Calculated properties

A (001) slab of Pd4Te (P-421c) (11.5 Å film) was studied in r2SCAN, where its work function equals 4.71 eV. Within r2SCAN+rVV10, a (10-10) slab of SnNiLa3 (P63/mmc) (6.4 Å film) is found to have a work function of 3.16 eV. A (100) film of TiIrAl2 (about 8 Å thick, with Si for the outermost Al) was studied in r2SCAN, where its work function equals 4.22 eV. A free-standing 2D crystal of Sc4C2F3 was studied in r2SCAN+D3(BJ)-ATM, where its work function equals 3.68 eV. A (101) slab of Nb5Te4 (I4/m) (6.8 Å film) was studied in LDA, where its work function equals 4.01 eV. The (11-20) surface of CsPo (P63/mmc) (12.4 Å film) was studied in r2SCAN (remark: doubtful), where its work function equals 2.97 eV. A (010) slab of Pt2CoFe (Cm) (6.7 Å film) was studied in PBEsol, where its work function equals 4.72 eV. A (11-20) slab of CuSr2Si (R3m) (6.2 Å film) was studied in PBEsol, where its work function equals 2.89 eV.